Calculated properties

formula & symmetry & case & method & result \\
\hline
Pb$_{5}$S$_{2}$Se$_{2}$Te & R3m, rhombohedral & -1% [0001] uniaxial strain & MACE-MPA-0 (machine-learned potential) & ΔE vs. the undeformed cell 0.353 meV per atom; σ (uniaxial, tension positive) -0.373 GPa \\
BeGe$_{2}$MgP$_{4}$ & I$\bar{4}$, tetragonal & +1% (110) biaxial strain & r2SCAN & ΔE vs. the undeformed cell 2.071 meV per atom; average in-plane stress (σ$_{xx}$ + σ$_{yy}$)/2 (tensile > 0) 1.665 GPa \\
rhombohedral Ca3SiO5 & R3m & -2.4% biaxial strain in the (10-10) plane & PBEsol & ΔE vs. the undeformed cell 9.532 meV per atom; average in-plane stress (σ$_{xx}$ + σ$_{yy}$)/2 (tensile > 0) -4.889 GPa \\
2H-CSi & P6$_{3}$mc, hexagonal & +0.8% [1$\bar{1}$00] uniaxial strain & GFN1-xTB (tight binding) & ΔE vs. the undeformed cell 0.790 meV per atom; σ (uniaxial, tension positive) 2.803 GPa \\